- a-In–Ga–Zn–O with cation ratio In:Ga:Zn = 3:1:2, O atom (bonded to 2 In and 1 Ga; 2.07 Å from the defect) at interstitial H (charge -1; as a hydroxyl; nearest metals Ga at 2.4 Å, In at 2.6 Å, Zn at 2.7 Å, In at 2.7 Å and In at 2.9 Å): LAK on r2SCAN geometries (remark: such values missed their lab check; a learned potential made the glass; metals trap two of the electrons, and in HSE06 such forms are almost never as stable as charge +1; includes a lasting rearrangement of the glass) ¹⁷O NMR quadrupolar coupling parameter C_Q 4.59 MHz
- amorphous In-Ga-Zn oxide (In:Ga:Zn = 4:2:3), O atom (bonded to 2 In, 1 Ga and 1 Zn; to 3 In and 1 Zn without the defect; 2.10 Å from the defect) at an O vacancy (charge +2; the missing O was bonded to 1 Ga and 2 Zn; nearest metals Zn at 2.0 Å, Ga at 2.1 Å, Zn at 2.3 Å, In at 3.5 Å and Ga at 3.6 Å): LAK on r2SCAN geometries (remark: such values missed their lab check; a learned potential made the glass) ¹⁷O NMR quadrupolar coupling parameter C_Q 3.10 MHz